DFT results

Within DFT-HSE06, antifluorite PtK2Cl6 is found to have a computed band gap of 3.16 eV.
Pb2TiSnO6 (space group P4mm) was studied in r²SCANh, where its computed band gap equals 3.47 eV.